DFT results

A cobalt substitutional on copper in triclinic YCuW₂O₈ in P1̄ (in the growth that favours it most) was studied in r2SCAN with HSE06 band edges (remark: further charges may be stable), where its E<sub>form</sub> at the VBM (q = +1) equals 0.27 eV.

Within r2SCAN with HSE06 band edges, K on Ba's site in BaTi5O11 in P21/c (in the growth that favours it most) is found to have an E<sub>form</sub> at the VBM (q = +2) of -0.78 eV.

A La<sub>Ba</sub> center in Ba<sub>4</sub>Hf<sub>3</sub>O<sub>10</sub> in I4/mmm (site 4e, (x, y, z) = (0, 0, 0.3), μ limit with the lowest defect E<sub>form</sub>) was studied in r2SCAN with HSE06 band edges (remark: further charges may be stable), where its E<sub>form</sub> at the VBM (q = +1) equals -3.50 eV.

Ga on Pr's site in Pr4Ga2O9 in P21/c (site 4e at 0.17 0.62 0.57, in the growth that favours it most) was studied in r2SCAN with HSE06 band edges, where its E<sub>form</sub> at the VBM (q = +1) equals 0.93 eV.

Within r2SCAN with HSE06 band edges, W on Ta's site in Sr2YTaO6 in P21/c (in the growth that favours it most) (remark: further charges may be stable) is found to have an E<sub>form</sub> at the VBM (q = +1) of -3.69 eV, an E<sub>form</sub> at the VBM (q = 0) of 0.52 eV, an E<sub>form</sub> at the VBM (q = -1) of 5.22 eV, an E<sub>form</sub> at the VBM (q = -2) of 10.44 eV and an E<sub>form</sub> at the VBM (q = -3) of 16.89 eV.

Within r2SCAN with HSE06 band edges, an O<sub>i</sub> center in tetragonal strontium zirconium oxide (at the allowed chemical potentials that minimize its formation energy) (remark: further charges may be stable; The perfect crystal gains by a distortion that a defect or a carrier set off in another calculation, so it is probably unstable at 0 K, and these numbers are for the undistorted form) is found to have an E<sub>form</sub> at the VBM (q = +2) of 0.66 eV.

An O<sub>i</sub> center in Hf<sub>3</sub>ZrO<sub>8</sub> in P-1 (at the allowed chemical potentials that minimize its formation energy) was studied in r2SCAN with HSE06 band edges, where its E<sub>form</sub> at the VBM (q = +2) equals 1.05 eV.

A Pb<sub>Bi</sub> center in Bi<sub>2</sub>W<sub>2</sub>O<sub>9</sub> in Pbcn (at the allowed chemical potentials that minimize its formation energy) was studied in r2SCAN with HSE06 band edges, where its E<sub>form</sub> at the VBM (q = +1) equals 0.30 eV.

Within r2SCAN with HSE06 band edges, a Gd<sub>Cu</sub> center in Cu<sub>2</sub>WO<sub>4</sub> in P-1 (2i site, fractional coordinates 0.22, 0.7, 0.4, growth regime where this defect forms most readily) (remark: further charges may be stable) is found to have an E<sub>form</sub> at the VBM (q = +2) of 0.65 eV and an E<sub>form</sub> at the VBM (q = +1) of 2.05 eV.

A S<sub>N</sub> center in BaHfN<sub>2</sub> in P4/nmm (2c position, (x, y, z) = (0.25, 0.25, 0.68), growth chemical potentials minimizing the defect's E<sub>form</sub>) was studied in r2SCAN with HSE06 band edges (remark: further charges may be stable), where its E<sub>form</sub> at the VBM (q = +1) equals -0.32 eV.

Ni on U's site in Na4CdU3N8 in R-3m (in equilibrium with the phases into which the crystal would decompose) was studied in r2SCAN with HSE06 band edges, where its E<sub>form</sub> at the VBM (q = +1) equals 1.82 eV, its E<sub>form</sub> at the VBM (q = 0) equals 2.61 eV, its E<sub>form</sub> at the VBM (q = -1) equals 4.13 eV, its E<sub>form</sub> at the VBM (q = -3) equals 7.42 eV and its E<sub>form</sub> at the VBM (q = -4) equals 8.72 eV.

Within r2SCAN with HSE06 band edges, a Te<sub>Ba</sub> center in Ba<sub>2</sub>P<sub>2</sub>TeO<sub>9</sub> in P-1 (2i site, fractional coordinates 0.37, 0.81, 0.42, growth regime where this defect forms most readily) is found to have an E<sub>form</sub> at the VBM (q = +1) of -0.82 eV.

An Al<sub>Hf</sub> center in Ca<sub>2</sub>Hf<sub>7</sub>O<sub>16</sub> in R-3 (18f site at (0.0, 0.37, 0.89), most favorable growth conditions for the defect) was studied in r2SCAN with HSE06 band edges, where its E<sub>form</sub> at the VBM (q = 0) equals 1.79 eV and its E<sub>form</sub> at the VBM (q = -1) equals 3.04 eV.

Within r2SCAN with HSE06 band edges, S on O's site in LiC2O2 in C2/m (site 4h at 0 0.26 0.5, in the growth that favours it most) is found to have an E<sub>form</sub> at the VBM (q = +1) of 0.22 eV.

A Mg<sub>Ca</sub> center in calcium metaphosphate (CaP<sub>2</sub>O<sub>6</sub>) in Cc (4a site (-0.0, 0.43, 0.51), most favorable growth conditions for the defect) was studied in r2SCAN with HSE06 band edges, where its E<sub>form</sub> at the VBM (q = +1) equals -0.51 eV.

A F<sub>Se</sub> center in Sr<sub>2</sub>Sb<sub>2</sub>O<sub>2</sub>Se<sub>3</sub> in C2/m (4i site, fractional coordinates 0.37, 0, 0.3, growth regime where this defect forms most readily) was studied in r2SCAN with HSE06 band edges (remark: further charges may be stable; By its imaginary polar vibration the perfect crystal would distort at 0 K, and these numbers are for the undistorted form), where its E<sub>form</sub> at the VBM (q = +1) equals 0.66 eV.